{"formula": "Pd4TeSe3S4", "sg": "P1, triclinic", "xc": "LDA", "remark": "doubtful: it includes the strain energy of another functional's geometry", "mixing enthalpy with respect to Pca21 PdSeS and Pca21 PdTeS [meV per atom]": 9.534}
{"formula": "Pd4Te3SeS4", "sg": "P1, triclinic", "xc": "GGA-PBEsol", "mixing enthalpy with respect to Pca21 PdSeS and Pca21 PdTeS [meV per atom]": 6.512}